Simulation summary

Ca2Au3Ga (space group Pmm2) by HSE => elastic Debye temperature 175.4 K
Nb5Pb (space group Cmmm) by GGA-PBEsol => elastic Debye temperature 295.9 K
MnAs4 (space group P-1) by SevenNet-l3i5 (machine-learned potential) (remark: doubtful) => elastic Debye temperature 276.3 K
ordered Ge0.125Si0.875 (space group Amm2) by PET-OMAD-S (machine-learned potential) => elastic Debye temperature 512.2 K
Mo2Al (space group P-3m1) by GGA-PBEsol => elastic Debye temperature 450.3 K
InGaAl2Sb4 (space group Amm2) by GGA-PBEsol => elastic Debye temperature 245.4 K
YAgP (space group P-6m2) by GGA-PBEsol => elastic Debye temperature 331.3 K
Nb3VC2Si2 (space group Pm) by GGA-PBEsol => elastic Debye temperature 544.0 K
Ta2RuNiSn2 (space group I-42d) by GGA-PBEsol => elastic Debye temperature 329.1 K
Hf3MoIr2 (space group Cmmm) by GGA-PBEsol => elastic Debye temperature 301.6 K
Ge (space group Cmcm) by GGA-PBEsol => elastic Debye temperature 314.9 K; vs measured: Ge (diamond structure, Fd-3m): Debye temperature = 370 K (approximate value)
Rh2PdSb (space group I4/mmm) by GGA-PBEsol => elastic Debye temperature 300.5 K
Ba4Zn2Bi3P (space group Cm) by GGA-PBEsol => elastic Debye temperature 160.6 K
CsRbCu4V2S8 (space group Pm) by LC-ωPBE => elastic Debye temperature 209.3 K
Cu3RhAl4 (space group Cmmm) by GGA-PBEsol => elastic Debye temperature 433.7 K
NaBaAs (space group P4/nmm) by GGA-PBEsol => elastic Debye temperature 222.8 K